Computed values

Task: estimate the transition-state theory on rev-vdW-DF2//r2SCAN+rVV10 result for the reaction O-H* + TiCl4 → O-TiCl3* + HCl at a full inhibitor layer of acetic acid (bound by AcOH + OH* → C2H3O2* + H2O; 3.4 per nm²) on amorphous SiO2 with 4.1 OH/nm² (1.45 nm² slab cell, gas phase at 10 Pa) (remark: not checked against measurements; one patch of a glass that a learned potential made; the slab has a lower form; with estimated vibrations).
Answer: Arrhenius activation energy Ea with the adsorbed state as initial state, T = 250 °C 1.42 eV, log k (base 10, k in s⁻¹) for the surface reaction from the adsorbed state at 250 °C -0.6, log10 of the backward rate constant (s⁻¹) at 250 °C 7.0 and log10 of the reaction probability per impingement at T = 250 °C -12.0